DFT results

Calculations on C<sub>6</sub>H<sub>3</sub>Cl<sub>2</sub>NO<sub>2</sub> in No. 11 (P = 6 GPa) with AM05 (remark: doubtful) yield a direction-averaged hole mass m<sub>h</sub> (harmonic mean) of 3.717 mₑ.
Calculations on C<sub>6</sub>H<sub>8</sub>O<sub>4</sub> in No. 1 (P = 4 GPa) with r2SCAN+D3(BJ) (remark: doubtful: the cell's symmetry or starting geometry may have kept it from a lower structure) yield a direction-averaged hole mass m<sub>h</sub> (harmonic mean) of 4.312 mₑ.
With rVV10, we obtain for C<sub>26</sub>H<sub>18</sub>Se<sub>2</sub> in No. 2 (P = 1 GPa) (remark: doubtful: two programs disagree under rVV10) a direction-averaged hole mass m<sub>h</sub> (harmonic mean) of 3.391 mₑ.
With BEEF-vdW, we obtain for InGa<sub>3</sub>Al<sub>4</sub>Se<sub>8</sub> in No. 156 a direction-averaged hole mass m<sub>h</sub> (harmonic mean) of 0.896 mₑ.
Calculations on CsKZn2As2 in P-3m1 with PBEsol+D3 yield a direction-averaged hole mass m<sub>h</sub> (harmonic mean) of 0.091 mₑ.
Calculations on Ga7AlN8 in Cm (at 8 GPa) with DFT-r2SCAN yield a direction-averaged hole mass m<sub>h</sub> (harmonic mean) of 0.598 mₑ.
With rev-vdW-DF2, we obtain for h-boron nitride in No. 194 (biaxial ε<sub>∥</sub> = -4.5%, (0001) plane) (remark: doubtful) a direction-averaged hole mass m<sub>h</sub> (harmonic mean) of 0.924 mₑ.
With DFT-PBEsol, we obtain for KGaBr<sub>6</sub> in No. 1 (remark: doubtful) a direction-averaged hole mass m<sub>h</sub> (harmonic mean) of 3.264 mₑ.
With DFT-r2SCAN, we obtain for PbLaAlS<sub>4</sub> in No. 11 (lattice fixed to that of BaLaAlS<sub>4</sub>) a direction-averaged hole mass m<sub>h</sub> (harmonic mean) of 0.975 mₑ.
With vdW-DF2, we obtain for NaCa<sub>4</sub>Ta<sub>3</sub>O<sub>12</sub> in No. 229 (remark: doubtful) a direction-averaged hole mass m<sub>h</sub> (harmonic mean) of 2.949 mₑ.
With DFT-HSE06, we obtain for NaLiV2Se3S in C2/m (+3% biaxial strain in the (001) plane) (remark: doubtful) a direction-averaged hole mass m<sub>h</sub> (harmonic mean) of 1.219 mₑ.
With BLYP, we obtain for cubic potassium hexachlorostannate (remark: doubtful) a direction-averaged hole mass m<sub>h</sub> (harmonic mean) of 1.801 mₑ.
With DFT-PBEsol, we obtain for Rb2SrSn2Te4 in C2/m (remark: doubtful) a direction-averaged hole mass m<sub>h</sub> (harmonic mean) of 0.598 mₑ.
Calculations on Y<sub>2</sub>ScBiS<sub>6</sub> in No. 12 with AK13 yield a direction-averaged hole mass m<sub>h</sub> (harmonic mean) of 1.401 mₑ.
Calculations on C10H22 in P-1 (at 2 GPa) with HSE06+D3 (remark: doubtful) yield a direction-averaged hole mass m<sub>h</sub> (harmonic mean) of 1.974 mₑ.
With r2SCAN+rVV10, we obtain for ZrHf<sub>3</sub>SSe<sub>7</sub> in No. 8 a direction-averaged hole mass m<sub>h</sub> (harmonic mean) of 0.280 mₑ.